4H-carborundum, O replacing C neighboring antisite Si on the C sublattice (O_C–Si_C), 4H polytype, charge +1, spin 1/2, on the hexagonal site of C and the quasi-cubic site of C, about Cs symmetry, nucleus: C with 4 Si at 1.87 to 1.88 Å, 1.87 Å from the atom with the most spin / r²SCAN on HSE06 geometries (remark: this charge is never the stable one) / spin-up minus spin-down electron count in the atom's Voronoi cell: 0.039 electrons